* rhombohedral BaTiO₃, Sn substituting for Ba: HSE (remark: a further charge may be stable) maximum stable charge state 2 e, lowest value of q among the stable charge states 0.00 e
* W at the CSL interface of Mo(110) with two graphene layers, one solute atom per 1.12 nm², matched at 16:22 surface cells, rotated by 6.2°, graphene strained by -0.1% and -2.6%: r²SCAN+rVV10 (remark: the same calculation in r2SCAN missed its lab check; an idealized interface, with no sites tried inside the graphene) Rice-Wang change in work of separation per solute atom, solute on the Mo fracture surface (negative if embrittling) 0.01 eV, work of separation with solute minus that without, per area (solute on the Mo side of the fracture) 0.00 J/m^2